r²SCAN predicts that Hf5Ge3 in P63/mcm has a plasma frequency ω$_p$ of 3.05 eV, a r.m.s. Fermi speed of 4.27 ×10⁵ m/s, a ρ$_0$ × λ of 23.7 ×10⁻¹⁶ Ω m², an ω$_p$,min of 2.57 eV, a largest principal plasma frequency of 3.84 eV and a ρ$_{0λ}$ along the best axis of 15.8 ×10⁻¹⁶ Ω m².